Simulation summary

BaAgGe in P63/mmc, (0001) surface by r²SCAN -> surface formation energy 0.8 J m-2
LiTlO2 in R-3m, (10-17) surface by r²SCAN+rVV10 -> surface formation energy 0.8 J m-2
CsThAu₄ in R3m, No. 160, (0001) face by r²SCAN -> surface formation energy 0.2 J m-2
CsIr2As2 in I4/mmm, (001) surface, another cut by r²SCAN -> surface formation energy 0.5 J m-2
InNbS₂ in P6̄m2, No. 187, (0001) face by GGA-PBE -> surface formation energy 0.1 J m-2
ZrIr4Pt2Al3 in P4/mmm, (113) surface by r²SCAN -> surface formation energy 2.4 J m-2
Y₂RuPd in Fm3̄m, No. 225, (211) face by r²SCAN -> surface formation energy 1.6 J m-2
KNi4Se2 in Cmmm, (010) surface by GGA-PBE -> surface formation energy 0.3 J m-2